* Mg_Hf defect near the interface between amorphous HfO2 and the amorphous InGaZn4O7 beneath it, 5-coordinated site (all O) in amorphous HfO2, 0.7 Å away from interface 1: r2SCAN (remark: one site in one model; a metastable level in HSE06; involves a charge at which the stack's own anions bond to each other; the same calculation in HSE06 missed its lab check) transition level above valence band of amorphous InGaZn4O7 (+1/0) 0.45 eV, transition level above valence band of amorphous InGaZn4O7 (0/-1) 0.76 eV